| formula | space group | system | functional | remark | total magnetic moment per atom [μB per atom] |
|---|---|---|---|---|---|
| monoclinic Co3Ni4Pt2 (110) | #12 | 9.7 Å thick | DFT (r2SCAN) | - | 1.09 |
| tetragonal Al3Co4Ta (100) | #139 | 4.1 Å thick | DFT (r2SCAN) | - | 0.48 |
| Fe3Co2Ni3 | P4mm | (110) surface, 8.6 Å film | DFT (r2SCAN) | - | 1.87 |
| Rh6CoPt2 | C2/m | (100) surface, 21.6 Å film | r²SCAN+rVV10 | - | 0.63 |
| MnO2 | Fd-3m | (001) surface, 6.0 Å film | hybrid DFT (HSE06) | not the ground state | 1.00 |
| hexagonal AlNi3U2 | #194 | - | DFT-LDA | - | 0.19 |
| cubic FeW3 | #225 | - | DFT (PBEsol) | - | 0.48 |
| monoclinic ferric arsenate (001) | - | 11.0 Å thick | DFT (PBEsol) | not the ground state | 0.72 |